With r2SCAN meta-GGA, we obtain for SrB2C2 (space group I4/mcm) a compression modulus of 135 GPa.
With DFT-LDA, we obtain for a (110)-oriented film of V4WRu (thickness of about 8 Å, with substitution of the outermost Ru by Os) a WF of 5.00 eV.
With r2SCAN meta-GGA, we obtain for La3Ag4Sn2Ge2 (110) (space group C2/m, monoclinic) (19.4-Å-thick slab) a N(E) within ~0.2 eV of EF of 0.421 states/eV per atom.
Calculations on Y2Ni3B6 (010) (space group Cmmm, orthorhombic) (8.6-Å-thick slab) with SevenNet-l3i5 (machine-learned potential) yield a surface energy per unit area of 2.57 J m⁻².
Calculations on Hf4Pd (110) (space group I4/mmm, tetragonal) (6.8-Å-thick slab) with BLYP (remark: doubtful: it includes the strain energy of another functional's geometry) yield a surface energy per unit area of 1.40 J m⁻².
With DFT (PBEsol), we obtain for TaNb2C2 (11-20) (space group R-3m, rhombohedral) (9.4-Å-thick slab) a N(E) within ~0.2 eV of EF of 0.613 states/eV per atom.
With DFT (PBEsol), we obtain for neutral V_{Si} in CaCo2SiP (space group I4mm, tetragonal) (25-site supercell, all Δμ = 0 relative to the elemental phases) a formation energy E_f of 3.06 eV.
With DFT-LDA, we obtain for neutral V_{Cl} (site 2 of 2) in Na2LiScCl6 (space group R3, rhombohedral) (40-site supercell, all Δμ = 0 relative to the elemental phases) (remark: doubtful: it includes the strain energy of another functional's geometry) a formation energy E_f of 4.41 eV.
Calculations on FrK2As (space group Fm-3m) with PET-MAD-S 1.6 (machine-learned potential) yield a formation enthalpy of -0.35 eV atom⁻¹.
With r2SCAN meta-GGA, we obtain for Hf_{Zr} (site 3 of 7) in Zr7TaC4N4 (space group Pm, monoclinic) (substitution level 1/21) a cell length a of 7.794 Å, a b-axis lattice constant of 3.212 Å, a length of lattice vector c of 7.862 Å, an average bond length at the dopant site (6 nearest neighbors) of 2.294 Å and a change in cell volume per atom of -0.140 %.
Calculations on Sr3CoC3PN2 (space group Pm) with HSE06 hybrid DFT yield a crystal density of 3.605 g/cm^3, a nearest-neighbor distance averaged over all atoms of 1.800 Å, a cell length a of 8.792 Å, a b-axis lattice constant of 5.553 Å, a length of lattice vector c of 8.950 Å and a lattice parameter β (conventional cell) of 118.5 deg.
With mBEEF, we obtain for a (100)-oriented film of HfTa2Al2 (around 11 Å in thickness, indices relative to the ordered structure's axes, outermost Al exchanged for Mg) a WF of 3.88 eV.
Calculations on Sb_{Te} in ordered ZnSe0.75Te0.25 (space group Pmm2, orthorhombic) (substitution level 1/4) with DFT-LDA (remark: doubtful) yield a net spin magnetisation per cell of 0.207 μ_B and a max. atomic spin moment ms of 0.030 μ_B.
Calculations on CuNb2Se6 (space group C2/m, monoclinic) with vdW-DF-cx yield a N(E) within ~0.2 eV of EF of 0.357 states/eV per atom.
With r2SCAN meta-GGA, we obtain for ordered Zn0.25Cd0.25Hg0.5Te (space group Cm, monoclinic) (remark: doubtful: it includes the strain energy of another functional's geometry) a CdHgTe2–ZnHgTe2 mixing energy (P3m1 endmembers as reference) of -0.885 meV/atom.
Calculations on Ti3TaRu2 (space group P4/mmm, tetragonal) with DFT (PBEsol) yield a N(E) within ~0.4 eV of EF of 0.647 states/eV per atom.
Calculations on ordered HfSn0.5Ge0.5O4 (space group Pmmm, orthorhombic) with r2SCAN meta-GGA yield a cell length a of 6.267 Å, a b-axis lattice constant of 6.654 Å and a length of lattice vector c of 6.670 Å.
Calculations on neutral Rh_{Mg} (13-fold site) in Mg6RhAg (space group I4/mmm, tetragonal) (72-atom simulation cell) with TM yield a N(E) within ~0.4 eV of EF of 0.380 states/eV per atom.
With DFT (PBEsol), we obtain for Zr2PdZn2 (100) (space group P4/mbm, tetragonal) (10.0-Å-thick slab) a surface energy per unit area of 1.79 J m⁻².
Calculations on a (110)-oriented film of Ir4Co5 (~11 Å thick ({100} of the parent cubic lattice), outermost Co replaced by Ru) with DFT (PBEsol) yield a WF of 5.41 eV.
With r2SCAN meta-GGA, we obtain for a (100)-oriented film of W2Pt4Ni3 (around 8 Å in thickness, indices relative to the ordered structure's axes, outermost Ni exchanged for Cu) a N(E) within ~0.2 eV of EF of 0.701 states/eV per atom.
With r2SCAN meta-GGA, we obtain for Ag2CuSbSe4 (100) (space group I-42m, tetragonal) (14.3-Å-thick slab) a surface energy per unit area of 0.47 J m⁻².
With HSE06 hybrid DFT, we obtain for Mg_{In} in ordered In0.4Ga0.4Al0.2As (space group I-4m2, tetragonal) (substitution level 1/6) (remark: doubtful: it includes the strain energy of another functional's geometry) an energy of substitution of 0.42 eV.
Calculations on a (100)-oriented film of TaCo2Ni (thickness of about 9 Å, with substitution of the outermost Co by Ru) with r2SCAN meta-GGA yield a N(E) within ~0.2 eV of EF of 0.758 states/eV per atom, a degree of spin polarisation around EF of -34.64 % and a max. atomic spin moment ms of 1.658 μ_B.
Calculations on a neutral Sb vacancy in YCu2Sb2S2O4 (space group I4/mmm) (44-atom cell) with r2SCAN+D3(BJ) yield a mean radial shift ⟨Δr⟩ of the defect's first neighbours (negative if inward) of 0.323 Å and a maximum host-atom displacement of 0.323 Å.
Calculations on Pb6Se5Te (space group P-3m1) with DFT (PBEsol) yield a V/N of 29.2 Å^3/atom.
With HSE12s, we obtain for the (11-20) surface of PdPbF6 (space group R-3m) (3.7 Å film) an ionization potential (IP) of 9.91 eV.
Calculations on the (001) surface of Ti2As (space group I4/mmm) (14.1 Å film) with optB88-vdW yield a N(E) within ~0.2 eV of EF of 1.040 states/eV per atom.
With PET-OMat-S (machine-learned potential), we obtain for the (100) surface of Mo2Rh2Pt5 (space group C2/m) (16.5 Å film) a surface energy per unit area of 2.06 J m⁻².
With HSE06 hybrid DFT, we obtain for TaMoN (space group Cm, monoclinic) a calculated band gap Eg of 0.00 eV.
Calculations on Pd8Si2S (space group C2/m, monoclinic) with DFT (PBEsol) (remark: without LO-TO splitting) yield a highest Γ-point phonon frequency of 385 1/cm.
With r2SCAN+rVV10+SOC, we obtain for a nanosheet of Bi2SbGaTe6 (space group Pm, monoclinic) (1 layer thick) (remark: doubtful) a conduction band minimum below the vacuum level of 4.88 eV.